First-principles data

compound	symmetry	method	result
FeAs2O	Pmc21	r2SCAN+rVV10 shifted to the HSE06 gap	static index of refraction (electronic only) 2.93; high-frequency relative permittivity 8.56; real refractive index (589 nm) 3.49; Δn(λ → ∞) 0.316; Δn at 589 nm 0.676; direct absorption edge (α = 1 μm⁻¹) 1.80 eV
BrMnO₂Sr	No. 63	r2SCAN+U shifted to the HSE06 gap	static index of refraction (electronic only) 1.85; high-frequency relative permittivity 3.41; real refractive index (589 nm) 1.88; Δn(λ → ∞) 0.179; Δn at 589 nm 0.196; Abbe no. 33